Computed values

formula, case, method, remark, result
"β-Si3N4(0001) (NH2: 6.0/nm², NH: 6.0/nm²)", "reaction N-SiH2I* + NH2 → N-SiHI* + NH3 (hydrogen abstraction by a radical; following N-H* + SiH2I2 → N-SiH2I* + HI; the grafted Si is bonded to one NH of the surface), slab area 1.50 nm² per cell", r2SCAN+rVV10, -, pre-reaction HOMO level of the slab relative to E_vac -4.80 eV; lowest unoccupied eigenvalue of the slab prior to the step (E_vac = 0) -0.94 eV; transition-state shift in the cell's outward dipole with respect to the surface before the reaction step 0.18 e Å
fluorine-terminated (0001) surface of α-quartz SiO2 (9.7 F atoms per nm²), "etch step (*O)2SiF2 + HF(g) → (*O)SiF3 + *OH (HF breaking the Si-O back bond), supercell cross-section 1.44 nm²", r2SCAN+rVV10, one edge is a state of the slab's back, "E_HOMO (slab, before reaction, vs. vacuum) -9.36 eV; vacuum-referenced lowest unoccupied eigenvalue of the slab prior to the step -2.79 eV"
(2×1) Si(100) with one chlorine atom chemisorbed on each atom of the surface dimers, "etch step (*Si)2(*SiCl)SnCl + HCl(g) → (*Si)(*SiCl)SnCl2 + *SiH (HCl breaking the Sn-Si back bond; Sn in place of the reacting Si atom), supercell cross-section 1.18 nm²", r2SCAN+rVV10, "its k-points omit Γ, so the gap may be too wide", "E_HOMO (slab, before reaction, vs. vacuum) -6.24 eV; vacuum-referenced lowest unoccupied eigenvalue of the slab prior to the step -4.77 eV"
"anatase TiO2(101) after O-to-F exchange of 7.8 O atoms/nm² (2 F per O removed), starting from the clean surface", 1.16 nm^2 surface supercell, r2SCAN+rVV10, "a rebuilt layer, which a real surface needn't reach", E_VBM − E_vac of the slab -9.54 eV; CBM of the slab vs. vacuum -6.79 eV
"hydroxylated m-HfO2(001) [7.6 bridging OH nm⁻², 5.7 OH nm⁻² → Cl]", 1.05 nm^2 surface supercell, HSE06//r2SCAN+rVV10, -, E_VBM − E_vac of the slab -8.41 eV; CBM of the slab vs. vacuum -3.35 eV